Calculated properties

When a (010)-oriented NiFe3 surface (space group Cmmm) (7.8 Å thin film) is calculated with optB86b-vdW, the density of states N(E) averaged over approximately EF ± 0.2 eV is 1.006 states/eV per atom, the near-EF spin polarization is -35.74 % and the maximum atom-resolved spin moment is 2.733 Bohr magnetons.
We ran PBE+D3(BJ) on a two-dimensional structure of ordered ZrSSe0.5Te0.5 (space group Pm) (thickness of 2 layers) (remark: doubtful) and found that its density of states N(E) averaged over approximately EF ± 0.2 eV is 0.126 states/eV per atom.
When a (100)-oriented monoclinic cobalt monogermanide surface (space group C2/m) (11.4 Å thin film) is calculated with DFT (r2SCAN), the density of states N(E) averaged over approximately EF ± 0.2 eV is 0.624 states/eV per atom.
When SbScSeTe2 (space group R3m) is calculated with PBE+D3(BJ) (remark: doubtful), the density of states N(E) averaged over approximately EF ± 0.2 eV is 0.021 states/eV per atom.
We ran DFT (PBE) on a (001)-oriented nickel surface (space group Fm-3m) (6.9 Å thin film) and found that its density of states N(E) averaged over approximately EF ± 0.2 eV is 1.757 states/eV per atom, its near-EF spin polarization is -81.58 % and its maximum atom-resolved spin moment is 0.742 Bohr magnetons.
We ran DFT (PBE) on Pt5PdGe3 (space group Amm2) and found that its density of states N(E) averaged over approximately EF ± 0.2 eV is 0.231 states/eV per atom.
We ran DFT (LDA) on a (001)-oriented gallium antimonide surface (space group Pa-3) (11.3 Å thin film) (remark: doubtful) and found that its density of states N(E) averaged over approximately EF ± 0.2 eV is 0.079 states/eV per atom.
When a (010)-oriented ordered Zr0.5Ti0.5Si surface (space group P21/m) (3.7 Å thin film) is calculated with DFT (PBEsol), the density of states N(E) averaged over approximately EF ± 0.2 eV is 0.729 states/eV per atom.
When iron (space group Fm-3m) is calculated with DFT (LDA) (remark: doubtful), the density of states N(E) averaged over approximately EF ± 0.2 eV is 1.573 states/eV per atom and the average electron speed at the Fermi level is 3.890 10⁵ m/s.
We ran DFT (r2SCAN) on a (11-20)-oriented Al2GaSrSi surface (space group P-3m1) (4.2 Å thin film) and found that its density of states N(E) averaged over approximately EF ± 0.2 eV is 0.776 states/eV per atom.
When the (110) surface of Zr2CO (space group P4/mmm) (4.6 Å film) is calculated with DFT (r2SCAN), the density of states N(E) averaged over approximately EF ± 0.2 eV is 0.448 states/eV per atom.
We ran DFT (PBEsol) on a (100) surface slab of nickel germanide (around 8 angstroms thick, outermost germanium swapped out for silicon) and found that its density of states N(E) averaged over approximately EF ± 0.2 eV is 0.539 states/eV per atom.
When a (110)-oriented NiPtV surface (space group Pmmm) (6.4 Å thin film) is calculated with DFT (PBE), the density of states N(E) averaged over approximately EF ± 0.2 eV is 0.805 states/eV per atom.
When the (001) surface of Au6Ag (space group C2/m) (19.1 Å film) is calculated with DFT (PBEsol) (remark: doubtful: the k-mesh, or the interpolation on it, may be too coarse), the density of states N(E) averaged over approximately EF ± 0.2 eV is 0.264 states/eV per atom.
We ran DFT (PBE) on the (10-10) surface of CrMn3Te4 (space group P-3m1) (10.7 Å film) (remark: not the ground state) and found that its density of states N(E) averaged over approximately EF ± 0.2 eV is 0.685 states/eV per atom, its near-EF spin polarization is -1.15 % and its maximum atom-resolved spin moment is 3.786 Bohr magnetons.
We ran DFT (r2SCAN) on a (100) surface slab of CoRh (~8 Å slab cut parallel to the {0001} planes of the hexagonal parent structure) and found that its density of states N(E) averaged over approximately EF ± 0.2 eV is 0.912 states/eV per atom, its near-EF spin polarization is -45.58 % and its maximum atom-resolved spin moment is 2.201 Bohr magnetons.
When a (110)-oriented NiFe2Ru surface (space group P4/mmm) (8.4 Å thin film) is calculated with DFT (PBE), the density of states N(E) averaged over approximately EF ± 0.2 eV is 1.414 states/eV per atom, the near-EF spin polarization is 0.25 % and the maximum atom-resolved spin moment is 2.916 Bohr magnetons.
We ran rev-vdW-DF2 on a (110) surface slab of rhodium (around 8 angstroms thick, outermost rhodium swapped out for nickel) and found that its density of states N(E) averaged over approximately EF ± 0.2 eV is 1.732 states/eV per atom, its near-EF spin polarization is -7.71 % and its maximum atom-resolved spin moment is 0.640 Bohr magnetons.
When a (110)-oriented B2 ruthenium aluminide surface (8.4 Å thin film) is calculated with DFT (PBEsol), the density of states N(E) averaged over approximately EF ± 0.2 eV is 0.862 states/eV per atom.
We ran DFT (r2SCAN) on a (100)-oriented Co2MoB4 surface (space group Immm) (7.6 Å thin film) and found that its density of states N(E) averaged over approximately EF ± 0.2 eV is 0.484 states/eV per atom.
We ran DFT (LDA) on a (100)-oriented MnLaAs surface (space group P4/nmm) (10.0 Å thin film) and found that its density of states N(E) averaged over approximately EF ± 0.2 eV is 0.994 states/eV per atom, its near-EF spin polarization is -21.71 % and its maximum atom-resolved spin moment is 2.193 Bohr magnetons.
When a (0001) surface slab of lanthanum (≈9-Å-thick layer) is calculated with LDA (VWN) (remark: doubtful: the average over energy may be far from the value at the Fermi level itself, and can even change the other way), the density of states N(E) averaged over approximately EF ± 0.2 eV is 2.565 states/eV per atom.
We ran DFT (PBEsol) on a (100)-oriented IrRu3 surface (space group Imm2) (8.1 Å thin film) and found that its density of states N(E) averaged over approximately EF ± 0.2 eV is 1.496 states/eV per atom.
When the (010) surface of HfGe2 (space group Cmcm) (7.4 Å film) is calculated with DFT (PBEsol), the density of states N(E) averaged over approximately EF ± 0.2 eV is 0.526 states/eV per atom.